Calculated properties

Task: estimate the G0W0@ωB97X-D3(BJ)//ωB97X-D3(BJ) result for gaseous SiF(NMe2)2 (name: bis(dimethylamido)fluorosilicon) (remark: not checked against measurements).
Answer: binding energy of occupied level 13 (counted from the highest, with levels of like energy grouped) 15.7 eV, binding energy of occupied level 14 (counted from the highest, with levels of like energy grouped) 15.8 eV, binding energy of occupied level 15 (counted from the highest, with levels of like energy grouped) 16.5 eV, binding energy of occupied level 16 (counted from the highest, with levels of like energy grouped) 16.5 eV, binding energy of occupied level 17 (counted from the highest, with levels of like energy grouped) 17.7 eV and binding energy of occupied level 18 (counted from the highest, with levels of like energy grouped) 17.9 eV

Q: What does G0W0@ωB97X-D3(BJ)//ωB97X-D3(BJ) give for gaseous Cr(CO)5(SMe2) (name: pentacarbonyl(dimethyl sulfide)chromium) (remark: not checked against measurements)?
A: The binding energy of occupied level 13 (counted from the highest, with levels of like energy grouped) is 15.7 eV, the binding energy of occupied level 14 (counted from the highest, with levels of like energy grouped) is 15.8 eV, the binding energy of occupied level 15 (counted from the highest, with levels of like energy grouped) is 16.1 eV, the binding energy of occupied level 16 (counted from the highest, with levels of like energy grouped) is 16.2 eV, the binding energy of occupied level 17 (counted from the highest, with levels of like energy grouped) is 16.5 eV and the binding energy of occupied level 18 (counted from the highest, with levels of like energy grouped) is 18.2 eV.

Task: estimate the G0W0@ωB97X-D3(BJ)//ωB97X-D3(BJ) result for gaseous Ru(CO)(N2) (name: carbonyl(dinitrogen)ruthenium) (remark: not checked against measurements).
Answer: binding energy of occupied level 13 (counted from the highest, with levels of like energy grouped) 35.0 eV

Task: estimate the G0W0@ωB97X-D3(BJ)//ωB97X-D3(BJ) result for gaseous GeMe3(OPh) (name: trimethyl(phenoxy)germane).
Answer: binding energy of occupied level 13 (counted from the highest, with levels of like energy grouped) 14.7 eV, binding energy of occupied level 14 (counted from the highest, with levels of like energy grouped) 15.3 eV, binding energy of occupied level 15 (counted from the highest, with levels of like energy grouped) 15.4 eV, binding energy of occupied level 16 (counted from the highest, with levels of like energy grouped) 16.5 eV, binding energy of occupied level 17 (counted from the highest, with levels of like energy grouped) 17.5 eV and binding energy of occupied level 18 (counted from the highest, with levels of like energy grouped) 19.2 eV

Q: What does G0W0@ωB97X-D3(BJ)//ωB97X-D3(BJ) give for gaseous ReO2Cl2 (name: dichlorodioxorhenium) (remark: not checked against measurements)?
A: The binding energy of occupied level 13 (counted from the highest, with levels of like energy grouped) is 15.2 eV, the binding energy of occupied level 14 (counted from the highest, with levels of like energy grouped) is 15.5 eV, the binding energy of occupied level 15 (counted from the highest, with levels of like energy grouped) is 15.9 eV, the binding energy of occupied level 16 (counted from the highest, with levels of like energy grouped) is 16.2 eV, the binding energy of occupied level 17 (counted from the highest, with levels of like energy grouped) is 25.8 eV and the binding energy of occupied level 18 (counted from the highest, with levels of like energy grouped) is 29.6 eV.

Q: What does G0W0@ωB97X-D3(BJ)//ωB97X-D3(BJ) give for gaseous Nb(NMe2)2 (name: bis(dimethylamido)niobium) (remark: not checked against measurements)?
A: The binding energy of occupied level 13 (counted from the highest, with levels of like energy grouped) is 19.8 eV, the binding energy of occupied level 14 (counted from the highest, with levels of like energy grouped) is 22.8 eV, the binding energy of occupied level 15 (counted from the highest, with levels of like energy grouped) is 27.0 eV, the binding energy of occupied level 16 (counted from the highest, with levels of like energy grouped) is 37.5 eV and the binding energy of occupied level 17 (counted from the highest, with levels of like energy grouped) is 38.7 eV.

Q: What does G0W0@ωB97X-D3(BJ)//ωB97X-D3(BJ) give for gaseous Cr(OAc)3 (name: tris(acetato)chromium) (remark: not checked against measurements)?
A: The binding energy of occupied level 13 (counted from the highest, with levels of like energy grouped) is 14.7 eV, the binding energy of occupied level 14 (counted from the highest, with levels of like energy grouped) is 16.1 eV, the binding energy of occupied level 15 (counted from the highest, with levels of like energy grouped) is 16.2 eV, the binding energy of occupied level 16 (counted from the highest, with levels of like energy grouped) is 16.4 eV, the binding energy of occupied level 17 (counted from the highest, with levels of like energy grouped) is 16.7 eV and the binding energy of occupied level 18 (counted from the highest, with levels of like energy grouped) is 18.6 eV.

Q: What does G0W0@ωB97X-D3(BJ)//ωB97X-D3(BJ) give for gaseous PGMEA (name: 1-methoxy-2-propyl acetate)?
A: The binding energy of occupied level 13 (counted from the highest, with levels of like energy grouped) is 16.0 eV, the binding energy of occupied level 14 (counted from the highest, with levels of like energy grouped) is 16.3 eV, the binding energy of occupied level 15 (counted from the highest, with levels of like energy grouped) is 16.7 eV, the binding energy of occupied level 16 (counted from the highest, with levels of like energy grouped) is 16.8 eV, the binding energy of occupied level 17 (counted from the highest, with levels of like energy grouped) is 17.1 eV and the binding energy of occupied level 18 (counted from the highest, with levels of like energy grouped) is 18.8 eV.